Calculated properties

A Ga atom (neighbours O at 1.84, 1.85, 2.06 and 2.09 Å; H at 1.60 Å; nearest metal Zn at 2.98 Å; 1.6 Å from the defect) at an O vacancy holding one H (charge -1; as H on metal; the missing O was bonded to 3 In and 1 Ga; nearest metals Ga at 2.0 Å, In at 2.3 Å, In at 2.3 Å, In at 2.4 Å and Ga at 2.8 Å) in amorphous In-Ga-Zn-O (In:Ga:Zn = 2:3:1) was studied in r²SCAN (remark: such values missed their lab check; a learned potential made the glass; it may ionize in a larger cell; metals trap two of the electrons, and in HSE06 such forms are almost never as stable as charge +1; includes a lasting rearrangement of the glass; the sign means little, as η is near 1), where its ⁷¹Ga quadrupole coupling C_Q (eQV_zz/h) equals -24.8 MHz and its asymmetry η_Q of the quadrupole coupling tensor equals 0.88.

A Ga atom (bonded to 5 O at 1.87 to 2.01 Å) in amorphous In-Ga-O with In:Ga = 1:1 (defect-free, melt-quenched sample 5) was studied in HSE06 on r2SCAN geometries (remark: such values missed their lab check; a learned potential made the glass), where its ⁷¹Ga quadrupole coupling C_Q (eQV_zz/h) equals -11.9 MHz.

Within LAK on r2SCAN geometries, a Ga atom (neighbours O at 1.80, 1.92 and 1.92 Å; H at 1.55 Å; nearest metal Ga at 2.85 Å; 1.55 Å from the defect) at an O vacancy holding one H (charge -1; as H on metal; the missing O was bonded to 2 In and 1 Ga; nearest metals In at 1.9 Å, In at 1.9 Å, Ga at 1.9 Å, In at 3.3 Å and Ga at 3.5 Å) in amorphous In-Ga-O with In:Ga = 1:2 (remark: such values missed their lab check; a learned potential made the glass; metals trap two of the electrons, and in HSE06 such forms are almost never as stable as charge +1) is found to have a ⁷¹Ga quadrupole coupling C_Q (eQV_zz/h) of 32.8 MHz and an asymmetry η_Q of the quadrupole coupling tensor of 0.72.

Within r²SCAN, a Ga atom (bonded to 5 O; 2.54 Å from the defect) at interstitial H (charge -1; as H on metal; nearest metals Ga at 1.6 Å, Ga at 2.5 Å, Zn at 2.7 Å, Ga at 2.8 Å and Zn at 3.0 Å) in amorphous Ga-Zn oxide (Ga:Zn = 1:1) (remark: such values missed their lab check; a learned potential made the glass; usually not the lowest form at this charge; includes a lasting rearrangement of the glass) is found to have a ⁷¹Ga quadrupole coupling C_Q (eQV_zz/h) of -10.2 MHz and an asymmetry η_Q of the quadrupole coupling tensor of 0.81.

Within LAK on r2SCAN geometries, a Ga atom (bonded to 4 O; 2.96 Å from the defect) at an O vacancy (charge +2; the missing O was bonded to 2 In and 1 Ga; nearest metals In at 1.4 Å, In at 2.5 Å, Zn at 2.9 Å, Ga at 3.0 Å and Zn at 3.3 Å) in amorphous In-Ga-Zn-O (In:Ga:Zn = 5:1:3) (remark: such values missed their lab check; a learned potential made the glass; includes a lasting rearrangement of the glass; the sign means little, as η is near 1) is found to have a ⁷¹Ga quadrupole coupling C_Q (eQV_zz/h) of 9.9 MHz.

Within LAK on r2SCAN geometries, a Ga atom (bonded to 4 O; 3.24 Å from the defect) at an O vacancy holding two H (charge 0; as two H on metals; the missing O was bonded to 1 Ga and 2 Zn; nearest metals Ga at 1.9 Å, Zn at 1.9 Å, Zn at 2.1 Å, Zn at 3.1 Å and Ga at 3.3 Å) in amorphous In-Ga-Zn-O (In:Ga:Zn = 1:1:2) (remark: such values missed their lab check; a learned potential made the glass) is found to have a ⁷¹Ga quadrupole coupling C_Q (eQV_zz/h) of -6.8 MHz.

Within HSE06 on r2SCAN geometries, a Ga atom (bonded to 5 O; 2.42 Å from the defect) at interstitial H (charge +1; as a hydroxyl; nearest metals Ga at 2.4 Å, Ga at 2.4 Å, Ga at 2.6 Å, Ga at 2.7 Å and Ga at 3.4 Å) in amorphous Ga2O3 (remark: such values missed their lab check; a learned potential made the glass) is found to have a ⁷¹Ga quadrupole coupling C_Q (eQV_zz/h) of 15.8 MHz.

Within HSE06 on r2SCAN geometries, a Ga atom (bonded to 4 O at 1.81 to 1.87 Å) (the 2nd highest in coupling of 3 such) in amorphous Ga-Zn-O with Ga:Zn = 2:1 (defect-free, melt-quenched sample 5) (remark: such values missed their lab check; a learned potential made the glass) is found to have a ⁷¹Ga quadrupole coupling C_Q (eQV_zz/h) of 15.2 MHz.

Within LAK on r2SCAN geometries, a Ga atom (bonded to 4 O; 3.91 Å from the defect) at an O vacancy with one H 3.4 Å away (charge -1; as H on metal; the missing O was bonded to 3 In and 1 Ga; the metals nearest to the vacant site are Ga at 1.5 Å, Zn at 1.9 Å, Ga at 2.2 Å, Zn at 3.2 Å and Ga at 3.3 Å) in amorphous InGaZnO4 (remark: such values missed their lab check; a learned potential made the glass; metals trap two of the electrons, and in HSE06 such forms are almost never as stable as charge +1) is found to have a ⁷¹Ga quadrupole coupling C_Q (eQV_zz/h) of 21.4 MHz.

A Ga atom (bonded to 5 O at 1.89 to 2.01 Å) in amorphous In-Ga oxide (In:Ga = 1:5) (defect-free, quenched sample 3) was studied in HSE06 on r2SCAN geometries (remark: such values missed their lab check; a learned potential made the glass), where its ⁷¹Ga quadrupole coupling C_Q (eQV_zz/h) equals 17.8 MHz.

A Ga atom (bonded to 4 O at 1.82 to 1.89 Å) (the lower in coupling of 2 such) in amorphous In-Ga oxide (In:Ga = 3:1) (defect-free, quenched sample 6) was studied in HSE06 on r2SCAN geometries (remark: such values missed their lab check; a learned potential made the glass), where its ⁷¹Ga quadrupole coupling C_Q (eQV_zz/h) equals 13.6 MHz.

A Ga atom (bonded to 5 O; 3.66 Å from the defect) at interstitial H (charge +1; as a hydroxyl; nearest metals Zn at 2.4 Å, In at 2.7 Å, In at 2.8 Å, Zn at 2.9 Å and Ga at 3.2 Å) in amorphous In-Ga-Zn-O (In:Ga:Zn = 1:4:1) was studied in HSE06 on r2SCAN geometries (remark: such values missed their lab check; a learned potential made the glass), where its ⁷¹Ga quadrupole coupling C_Q (eQV_zz/h) equals 9.9 MHz.